Computed values

Li₂NbO₆Ta (#146)
functional: DFT (PBE)
hole eff. mass (directional harmonic avg.): 1.991 m₀

AsGaPSb (#160)
functional: DFT (PBE)
E_f: -0.02 eV atom⁻¹

C₂HfTa (#10), [100] axis strained uniaxially by +3.6%
functional: r2SCAN meta-GGA
density of electronic states g(E) within roughly 0.4 eV on either side of the Fermi level: 0.248 states/eV per atom

CHfTaW (#187)
functional: MACE-MPA-0 (machine-learned potential)
second-order elastic constant C11: 195.6 GPa
second-order elastic constant C12: 268.0 GPa
second-order elastic constant C13: 128.8 GPa
second-order elastic constant C33: 269.9 GPa
second-order elastic constant C44: 20.64 GPa

Cd₃NiO₄ (#107)
functional: rVV10
E_f: -0.93 eV atom⁻¹

KScSn2O6 (P4/mmm), at 12 GPa
functional: MACE-MPA-0+D3(BJ) (machine-learned potential)
V/N: 12.1 Å³/atom

FeO₆Pb₂Ta (#225), [001] axis strained uniaxially by -2%
functional: PET-OMat-S (machine-learned potential)
remark: not the ground state
V/N: 12.6 Å³/atom

LiNaS₆Ta₂ (#155), 10 GPa
functional: DFT (PBEsol)
lattice parameter a: 6.350 Å
lattice parameter c: 15.34 Å
ρ_calc: 5.433 g/cc
average nearest-neighbor distance ⟨d_NN⟩: 2.344 Å
shortest Ta–X distance (X in the first shell): 2.340 Å
longest Ta–X distance (X = first-shell neighbor): 2.384 Å